First-principles data

compound	symmetry	case	theory	remark	energy relative to the P3m1 order [meV/atom]
hexagonal W₂S₃Se	No. 187	15% unlike-species pairs, P6̄m2 ordering	SevenNet-0 (machine-learned potential)	doubtful: it includes the strain energy of another functional's geometry	4.201
hexagonal In₄Se₃S	No. 187	-	r2SCAN+D3(BJ)	doubtful: it includes the strain energy of another functional's geometry	0.022
hexagonal Mo₂SSe₃	No. 187	-	r²SCAN	doubtful: it includes the strain energy of another functional's geometry	2.502